Task: estimate the HISS result for an In dangling bond (backed by two P and one O) near the interface of Al2O3 on In-terminated InP(001) (0.3 Å into the InP from interface 2, the lower cation-terminated (001) face of InP against Al2O3) (remark: one site in one model; one charge is only metastable; the defect moves or rebonds away from this site; the same calculation in HSE06 failed its lab check on Si and SiC).
Answer: transition level above valence band of InP (+1/0) 1.91 eV and transition level above valence band of InP (+1/-1) 1.91 eV